| Crystal | Space group | System | Method | Remark | Result | observed |
|---|---|---|---|---|---|---|
| HfS<sub>2</sub> | R-3m | - | MACE-MPA-0+D3(BJ) (machine-learned potential) | - | mean atomic volume 22.1 Å^3/atom | - |
| Ba<sub>2</sub>PdCu<sub>3</sub>Sb<sub>4</sub> | P-4m2 | - | r2SCAN+SOC | doubtful | density of states within about 0.4 eV of the Fermi energy 0.371 states/eV per atom | - |
| Y<sub>4</sub>P<sub>3</sub>Se | I4/mmm | neutral P vacancy (site 1 of 2), 32-atom supercell, referenced to the pure elements | DFT (PBEsol) | - | formation enthalpy 3.72 eV | - |
| Fe<sub>3</sub>Ni<sub>4</sub>Ga | I4/mmm | neutral Ga vacancy, supercell of 32 atoms | DFT (PBEsol) | - | density of states within about 0.4 eV of the Fermi energy 0.824 states/eV per atom; spin polarization near E<sub>F</sub> -44.69 %; total magnetic moment per cell 38.77 μB; largest on-site spin moment 2.679 μB | - |
| Sc<sub>4</sub>PdAg<sub>3</sub> | P4/mmm | - | r2SCAN meta-GGA | - | mean atomic volume 19.4 Å^3/atom | - |
| CaCuAl | Pnma | (100) surface, 3.5 Å film | r2SCAN+D3(BJ)-ATM | - | vacuum work function 3.08 eV | - |
| Hf<sub>2</sub>Zr<sub>4</sub>Si<sub>3</sub> | Amm2 | - | TM | - | mean atomic volume 19.2 Å^3/atom | - |
| TaFe<sub>4</sub>Al<sub>3</sub> | P4/mmm | neutral Al vacancy (next to 5 Al, 8 Fe and 1 Ta), supercell of 32 atoms | BEEF-vdW | - | density of states within about 0.4 eV of the Fermi energy 0.840 states/eV per atom; spin polarization near E<sub>F</sub> -33.24 %; largest on-site spin moment 2.172 μB | - |
| Mg<sub>2</sub>V<sub>2</sub>O<sub>7</sub> (110) surface | C2/m | film 15.1 angstroms in thickness | HISS | - | computed electronic band gap 5.11 eV | - |
| Mo<sub>8</sub>Ru | I4/mmm | neutral Ru antisite on the Mo site (next to 8 Mo), supercell of 27 atoms | r2SCAN meta-GGA | - | density of states within about 0.4 eV of the Fermi energy 0.862 states/eV per atom | - |
| Sc3ZrN4 | Cmmm | C substituting for N (next to 4 Sc and 2 Zr), 1 in 16 | r2SCAN meta-GGA | - | lattice constant a 6.407 Å; b-axis lattice constant 9.050 Å; length of lattice vector c 3.205 Å; mean dopant-site bond length (CN = 6) 2.262 Å; change in average atomic volume 0.755 % | - |
| Ga<sub>4</sub>Al<sub>4</sub>AsSb<sub>7</sub> | P1 | neutral Ga antisite on the Al site (site 4 of 4), 32-atom supercell, referenced to the pure elements | r2SCAN+D3(BJ) | - | formation enthalpy 0.11 eV | - |
| GeSe<sub>2</sub> | C2/m | I substitutional on Se, 1 of 24 replaced | DD-r2SCANH | - | computed max. energy gap near E<sub>F</sub> 1.085 eV; total magnetic moment per cell 1 μB; largest on-site spin moment 0.131 μB | undoped GeSe2 (amorphous): optical gap 2.24 eV (298 K, approximate) |
| Pd25Ge9 | P-3 | Al substituting for Ge (8-fold site), 1 in 9 | DFT (PBEsol) | - | density of states within about 0.4 eV of the Fermi energy 0.444 states/eV per atom | - |
| ScSbSe<sub>2</sub>Te | - | neutral Se vacancy (next to 2 Sb and 1 Sc) in a sheet, supercell of 30 atoms | DFT (PBEsol) | doubtful | conduction band minimum below the vacuum level 4.15 eV | - |
| ordered Ga<sub>0.125</sub>Al<sub>0.875</sub>N | Amm2 | - | r2SCAN meta-GGA | - | computed max. energy gap near E<sub>F</sub> 3.580 eV; computed gap between the highest occupied and lowest unoccupied levels 3.580 eV | - |
| In4Sn5 | C2/m | - | DFT (PBEsol) | - | lowest q = 0 optical phonon frequency ν<sub>opt</sub> (minus sign if imaginary) 35.47 cm^-1 | - |
| Ti3W4 | Fmm2 | (100) surface, 7.9 Å film | HSE06 hybrid DFT | doubtful: it includes the strain energy of another functional's geometry | γ<sub>surf</sub> 3.10 J/m2 | - |
| CdHg<sub>2</sub>Zn<sub>2</sub>Se<sub>5</sub> (11-20) surface | R3m | film 6.3 angstroms in thickness | HISS | - | conduction band minimum below the vacuum level 3.98 eV | - |
| delafossite CuAlO<sub>2</sub> | R-3m | P substitutional on O, 1 of 14 replaced | HSE06 hybrid DFT | - | computed max. energy gap near E<sub>F</sub> 1.571 eV; computed gap between the highest occupied and lowest unoccupied levels 0.662 eV; total magnetic moment per cell 1 μB; largest on-site spin moment 0.297 μB | - |
| Ti5Ga11 | P4mm | - | MACE-MPA-0 (machine-learned potential) | - | B<sub>0</sub> 106 GPa | - |
| NiCu (001) surface | I4<sub>1</sub>/amd | film 8.7 angstroms in thickness | HSE06 hybrid DFT | doubtful | vacuum work function 4.11 eV | - |
| MgPtO<sub>3</sub> | R3c | In substitutional on Mg, 1 of 8 replaced | r2SCAN meta-GGA | - | lattice constant a 5.197 Å; length of lattice vector c 13.83 Å; mean dopant-site bond length (CN = 6) 2.158 Å; change in average atomic volume 2.440 % | - |
| Ca<sub>8</sub>Ga<sub>2</sub>Si | C2/m | - | r2SCAN meta-GGA | - | formation enthalpy -0.33 eV/atom | - |
| GaAl6P2As5 | R3m | neutral As vacancy (site 3 of 5), 42-atom cell | r2SCAN+D3(BJ) | - | total magnetic moment per cell 1 μB; largest on-site spin moment 0.086 μB | - |
| FeCoPd<sub>2</sub> | I4/mmm | - | DFT (PBEsol) | - | density of states within about 0.4 eV of the Fermi energy 0.879 states/eV per atom; spin polarization near E<sub>F</sub> -63.18 %; largest on-site spin moment 3.035 μB | - |
| In<sub>3</sub>NP<sub>2</sub> (110) surface | Cmc2<sub>1</sub> | film 7.7 angstroms in thickness | DFT (PBEsol) | - | conduction band minimum below the vacuum level 4.28 eV | - |
| V<sub>2</sub>Cr<sub>3</sub> | I4/mmm | - | HSE06 hybrid DFT | - | density of states within about 0.4 eV of the Fermi energy 0.558 states/eV per atom | - |
| La<sub>4</sub>CSe<sub>3</sub> | P2/c | neutral Se antisite on the C site, supercell of 32 atoms | r2SCAN meta-GGA | - | density of states within about 0.4 eV of the Fermi energy 0.416 states/eV per atom | - |
| IrCo<sub>4</sub>Pt (10-10) surface | P-3m1 | film 11.3 angstroms in thickness | PET-OMat-S (machine-learned potential) | - | γ<sub>surf</sub> 2.24 J/m2 | - |
| rhombohedral BiFeO<sub>3</sub> | R3c | Cr substitutional on Bi, 1 of 8 replaced | r2SCAN+rVV10 | - | total magnetic moment per cell 3 μB; largest on-site spin moment 3.873 μB | - |
| Hf<sub>2</sub>PdGe<sub>2</sub> (100) surface | P4/mbm | film 9.8 angstroms in thickness | optB88-vdW | - | computed electronic band gap 0.00 eV | - |